| Crystal | Space group | System | Functional | Remark | Result |
|---|---|---|---|---|---|
| amorphous HfO2 with 6.7 OH per nm² | - | reaction OH* + Hhfac → hfac* + H2O (Hhfac = hexafluoroacetylacetone (enol)), 1.19 nm² cell, gas at 10 Pa | transition-state theory on optB88-vdW//r2SCAN+rVV10 | r2SCAN+rVV10 missed its lab check on sticking probabilities; one patch of a glass that a learned potential made; with estimated vibrations | log10 of the reaction probability per collision (250 °C) -0.1 |
| wurtzite CoO(0001) with 5.7 bridging OH per nm² (a model of cobalt's native oxide) | - | reaction C2H3O2* + H2 → AcOH + H* at a full inhibitor layer of acetic acid (bound by AcOH + OH* → C2H3O2* + H2O; 5.7 per nm²), 1.40 nm² cell, gas at 10 Pa | transition-state theory on rev-vdW-DF2//r2SCAN+rVV10 | r2SCAN+rVV10 missed its lab check on layers' densities and losses; a higher saddle may lie on the way; the saddle may be that of another motion; the top comes before the co-reactant splits; this method nearly closes the oxide's gap | log10 of the net rate per site in s⁻¹, ignoring competing reactions (150 °C) -10.3; log10 of the net rate per site in s⁻¹, ignoring competing reactions (250 °C) -6.8; log10 of the net rate per site in s⁻¹, ignoring competing reactions (350 °C) -4.6; log10 of the net rate per site in s⁻¹, ignoring competing reactions (450 °C) -3.1 |
| Cu adatom on a free-standing 1T-TiS2 monolayer containing a single top-layer S vacancy | - | - | r2SCAN+rVV10 | not checked against measurements; assumes that the spin changes freely | barrier to pass through the sheet from where it lands (from above) 1.05 eV; barrier to pass through the sheet from where it lands (from below) 1.50 eV |
| Si42C10O64 model of amorphous silicon oxycarbide containing 9 at.% carbon and no hydrogen | - | reaction Si-C + HF → Si-F + H-C of one molecule with one Si-C bond, for cleavage of one typical Si–C bond of length 1.89 Å, Si center bound to 2 O and 2 C, departing C bound to 4 Si, angles at C of 82°, 112° and 120° to the bond | rev-vdW-DF2 on r2SCAN+rVV10 geometries | barely checked against measurements; the glass is a bond-switching model; probably about 0.2 eV too low, to judge by coupled cluster on molecules | transition-state energy (relative to the free gas and the empty glass) 1.99 eV; activation barrier (from the molecule's lowest state beside the bond) 2.27 eV |
| cubic W | Pm-3n, #223 | solute Ru atoms | DFT (r2SCAN) | this method missed its lab check | equilibrium activation energy of diffusion as an interstitial, from its most stable site 7.57 eV |
| hexagonal Ru | P63/mmc, #194 | [-12-10] step on the (10-10) surface, single-height step modelled by the stepped (20-21) surface without reconstruction, terraces 8.5 Å across ending in two closely spaced planes, edge termination ranked second in stability by PBEsol, whose most undercoordinated atom is 6-coordinate Ru | RPBE on rescaled PBEsol geometries | the same calculation in r2SCAN+rVV10 missed its lab check | step formation energy per period 609 meV; step formation energy per length 223.2 meV/Å |
| the gas-phase reaction TaBr5 → TaBr4 + Br | - | - | a collision-limit estimate on CCSD(T)//PBE0-D3(BJ) | not checked against measurements | log10 of an upper bound on the high-pressure rate constant in s⁻¹ (200 °C) -12.8; log10 of an upper bound on the high-pressure rate constant in s⁻¹ (300 °C) -7.6; log10 of an upper bound on the high-pressure rate constant in s⁻¹ (400 °C) -4.0 |
| clean strained Si(001)-(2×1), ε∥ = +3.0% | - | reaction SiH2Cl2(g) → SiH2Cl* + Cl* (dissociative adsorption; the two halves go to facing atoms of two dimer rows) at whichever two nearby dimer atoms give the lowest path (bare Si and bare Si), lateral cell area of 2.51 nm² | r2SCAN+rVV10 | a bare dimer is flat rather than buckled in some state; on this stretched face a flat dimer may be lower; the surface has already gained unpaired spins | zero-point correction to the activation barrier (from the adsorbed state) 0.00 eV; zero-point correction to the adsorption energy before reaction 0.01 eV |
| F-doped Σ3(110) twist grain boundary in bcc molybdenum | - | A = 0.84 nm² per solute | DFT (PBEsol) | the same calculation in r2SCAN missed its lab check | segregation energy from a substitutional site in bulk Mo (negative if bound) (most stable site) -0.68 eV |
| the gas-phase dissociation GeH3Me → GeH3 + CH3 | - | - | CCSD(T)//ωB97X-D3(BJ) | not checked against measurements | bond dissociation energy at 0 K 3.32 eV |
| Cu | Fm-3m | Cl-Cl pair (Cl on Cu's site), 108-site supercell, 2.91 Å apart, on lattice sites 2.53 Å apart, sharing 2 host neighbours | RPBE on rescaled r2SCAN geometries | the same calculation in r2SCAN missed its lab check on indium's pairs in Cu and Ag; the interaction reaches far, so further shells and periodic images may matter | binding energy (positive if they attract) 0.550 eV |
| initially bare α-quartz SiO2(0001), closed by siloxane bridges, after adsorbing 4.9 HF per nm² | - | 1.44 nm² cell | rev-vdW-DF2//r2SCAN+rVV10 | a rebuilt layer, which a real surface needn't reach | shift of the vacuum level from the unmodified surface (against the potential deep in the slab) -0.06 eV |
| the product complex of the gas-phase abstraction WOCl4 + CH3 → WOCl3 + CH3Cl | - | doublet | r2SCAN-D4//ωB97X-D3(BJ) | not checked against measurements; strong spin-orbit coupling is left out | enthalpy at 298 K relative to the separated reactants -81.5 kJ/mol |
| gaseous CuMe2⁻ | - | singlet, anion of: dimethylcopper | ωB97X-D3(BJ) | - | Cu-C distance (center to ligand) 1.973 Å; C-Cu-C angle 180 degrees |
| the transition state of the gas-phase silylation SnCl2 + SiH4 → Sn(SiH3)Cl + HCl | - | singlet path | ωB97X-D3(BJ) | - | H-Cl distance (forming bond) 1.50 Å; H-Cl Mayer bond order (forming bond) 0.51 |
| Si-H bond oxidation by HOCl in aqueous solution (Si cluster model Si(SiH3)3-H) | - | extra explicit H2O: 3, etchant: 1 mol/L, mechanism: one-step oxidation | ωB97M-V/C-PCM//B3LYP-D4 | this method missed its lab check; the change with temperature is unreliable; B3LYP-D4 and ωB97M-V disagree, so the saddle may be misplaced | log10 of the Eyring rate per bond in s⁻¹ (80 °C, 1 mol/L of etchant) -11.1 |